Simulation summary

Formula, Symmetry, Theory, Remark, Formation energy from the elements [eV/atom]
WNb5, C2/m, HSE06, -, 0.0
LiTl2GaF6, P-3m1, WC, doubtful: it includes the strain energy of another functional's geometry, -2.3
La2RhNi2, "Immm, no. 71", HSE06, -, -0.5
Cd3ZnSe3Te, "Pm, no. 6", HSE06, -, -0.7
Sc3N2, "P-3m1, no. 164", mBEEF, -, -1.7
LaZr2CoIr, Cmcm, r²SCAN+rVV10, -, -0.5
MgZn2Sb2, P-3m1, PBEsol+D3(BJ), -, -0.1
ScRhCuMg, "F-43m, no. 216", LAK, -, -0.5